When LiNaAg2Se2 (space group P-3m1) is calculated with LDA (remark: doubtful: it includes the strain energy of another functional's geometry), the formation energy is -0.59 eV/atom.

We ran r2SCAN on Y2Si (space group I4/mcm, tetragonal) and found that its formation energy is -0.56 eV/atom.

We ran PBEsol on Al3Ru2 (space group P-3m1, trigonal) and found that its formation energy is -0.42 eV/atom.

When Ba2PdPtH8 (space group C2/m, monoclinic) is calculated with r2SCAN, the formation energy is -0.57 eV/atom.

When Ni2PdIn (space group P4/mmm) is calculated with r2SCAN, the formation energy is -0.16 eV/atom.

When Mg2PH (space group R-3m) is calculated with RPA@r2SCAN, the formation energy is -0.57 eV/atom.

When Al5As4Sb (space group R3m) is calculated with r2SCAN, the formation energy is -0.53 eV/atom.

We ran HSE06 on Sr2PtPd3 (space group R-3m) and found that its formation energy is -0.80 eV/atom.

We ran r2SCAN+rVV10 on W2TiMoSe8 (space group P3m1, trigonal) and found that its formation energy is -0.78 eV/atom.

When Cd6SSeTe4 (space group P3m1, trigonal) is calculated with LDA (remark: doubtful: it includes the strain energy of another functional's geometry), the formation energy is -0.41 eV/atom.

When Au2ZnGeTe4 (space group I-42m, tetragonal) is calculated with r2SCAN, the formation energy is -0.14 eV/atom.

We ran HSE06 on Ti3VCr2N6 (space group C2/m, monoclinic) and found that its formation energy is -1.38 eV/atom.

When Sc3PTe2 (space group I4/mmm, tetragonal) is calculated with r2SCAN, the formation energy is -1.46 eV/atom.

We ran HSE06 on TaZr3C2N2 (space group P-6m2, hexagonal) (remark: doubtful: it includes the strain energy of another functional's geometry) and found that its formation energy is -1.29 eV/atom.

When LaPtSn3 (space group I4mm) is calculated with r2SCAN, the formation energy is -0.70 eV/atom.

When Zr6InZn (space group Pm-3, cubic) is calculated with PBEsol, the formation energy is -0.21 eV/atom.

We ran LDA on CuGeSb (space group P213) (remark: doubtful: it includes the strain energy of another functional's geometry) and found that its formation energy is 0.14 eV/atom.

We ran OFR2 on HfTiN (space group P4/nmm, tetragonal) and found that its formation energy is -1.40 eV/atom.

When MgSb2 (space group Pna2_1, orthorhombic) is calculated with LDA (remark: doubtful: it includes the strain energy of another functional's geometry), the formation energy is -0.08 eV/atom.

When SnS (space group P3m1, trigonal) is calculated with RPA@r2SCAN, the formation energy is -0.48 eV/atom. In experiments on SnS (Pnma), the formation enthalpy is -100 kJ/mol (298 K).

We ran PET-MAD-S 1.6 (machine-learned potential) on AlB3N2As2 (space group Cmm2, orthorhombic) and found that its formation energy is -0.01 eV/atom.

We ran r2SCAN+D3(BJ)-ATM on CdMgZnS3 (space group Cc, monoclinic) (remark: doubtful: it includes the strain energy of another functional's geometry) and found that its formation energy is -1.19 eV/atom.

We ran OFR2 on Ti2TaNbC4 (space group P4mm) and found that its formation energy is -0.91 eV/atom.

We ran r2SCAN on SrMg2As2 (space group I4/mmm, tetragonal) and found that its formation energy is -1.03 eV/atom.